Calculated properties

| Crystal | Space group | System | Functional | Remark | Result |
|---|---|---|---|---|---|
| KHBr2(100) surface | I4/mcm | 14.5 Å slab | HISS+SOC | - | theoretical smallest direct gap 5.926 eV |
| V3Mo2Sn | Cmmm | - | MACE-MPA-0 (machine-learned potential) | - | volume 15 Å³/atom |
| Cr5Mn | C2/m | - | r2SCAN meta-GGA | doubtful: it includes the strain energy of another functional's geometry | formation energy 0.3 eV/atom |
| Cs2MnCl6 | Fm-3m | neutral interstitial Mn (Mn_i), calculated in a cell of 36 atoms | DSH | - | net spin moment of the cell 19 μB; largest spin moment on one atom 4.427 μB |
| TiNbNi2Zn2(11-20) surface | P-3m1 | 8.5 Å slab | HSE12 | - | work function 4.8 eV |
| Ga7AlP3As5 | Cm | Bi dopant on an As site (BiAs) (site 4 of 5), sublattice concentration 1/10 | r2SCAN meta-GGA | - | substitution energy 1.5 eV |
| Ca3Ni4Cu4 | I-42m | Fe dopant on a Cu site (FeCu), sublattice concentration 1/12 | r2SCAN+rVV10 | - | substitution energy 0.7 eV |
| Mg2Zn2Se3Te(010) surface | Cm | 10.4 Å slab | MS1 | - | theoretical smallest direct gap 2.677 eV |
| Ti4SnBiN2 | P-6m2 | Sb dopant on a Bi site (SbBi), sublattice concentration 1/4 | r2SCAN meta-GGA | - | density of states within about 0.4 eV of the Fermi level 0.566 states/eV per atom |
| MgHg2SSe2 | Cmc21 | Bi dopant on a Hg site (BiHg), sublattice concentration 1/12 | SG4 | doubtful: it includes the strain energy of another functional's geometry | substitution energy 0.8 eV |
| ordered InP0.75As0.25 | Pmm2 | Sb dopant on an As site (SbAs), sublattice concentration 1/4 | HSE06 hybrid DFT | doubtful: it includes the strain energy of another functional's geometry | substitution energy 0.6 eV |
| Ta3Ni2 | I4/mmm | - | SevenNet-0 (machine-learned potential) | without LO-TO splitting | highest zone-center phonon frequency 198 cm-1 |
| CoCuAl | P21/m | neutral Co monovacancy (VCo), 24-atom simulation cell, with respect to the elemental phases | AM05 | doubtful: it includes the strain energy of another functional's geometry | formation energy 1.2 eV |
| NbS2F2 | P-1 | two-dimensional crystal, 1 ML | r2SCAN+D3(BJ)-ATM+SOC | - | formation energy -2.1 eV/atom |
| RuCu3Zn4 | P4/mmm | Ag dopant on a Zn site (AgZn), sublattice concentration 1/16 | OFR2 | doubtful: it includes the strain energy of another functional's geometry | substitution energy 0.6 eV |
| RbGaP | C2/m | - | GGA-PBEsol | - | theoretical smallest direct gap 0.847 eV |